Compound  Space group  Theory  Lattice constant a [Å]  Lattice constant b [Å]  Lattice constant c [Å]  Density [g/cm³]  Mean distance to the nearest neighbour [Å]  Β of the conventional cell [°]
HfTa₂Nb₄N₇  C2/m, #12  PBE  10.31  3.107  9.618  10.94  2.185  95.39